Computed values

formula; case; theory; remark; mean bond distance between the sulfur atom and its first neighbours [angstrom]; distance of S from the ideal lattice position [angstrom]; average nearest-neighbor distance of the replaced atom in the undoped crystal [angstrom]
S-substituted 3C-SiC (F-43m) at a doping level of 1.5×10²¹ atoms/cm³ (3.12% of C lattice positions); ordered array of charge-neutral dopants, undoped r2SCAN cell parameters, dopant point group -43m; r²SCAN; not checked against measurements; 2.186; 0.00; 1.887